Computed values

When Ag2LiGe (Fm-3m) is calculated with r2SCAN meta-GGA, the mean atoms-in-molecules (AIM) basin volume for Li is 3.5 Å3, the mean atoms-in-molecules (AIM) basin volume for Ag is 20.7 Å3 and the mean atoms-in-molecules (AIM) basin volume for Ge is 19.4 Å3.
We ran r2SCAN+rVV10 on InBa4O (Cmcm) and found that its DOS(EF) is 0.20 per eV per atom.
When CrFr2S2 (Ibam) is calculated with r2SCAN+rVV10, the energy above hull (E_hull) is 6 meV atom⁻¹, the volumetric mass density is 5.60 g/cm^3 and the SOC-corrected formation energy is -1.113 eV per atom.
When C9H9N3O2S2 (P-1) is calculated with r2SCAN+rVV10, the conduction-band effective mass is 2.70 m₀.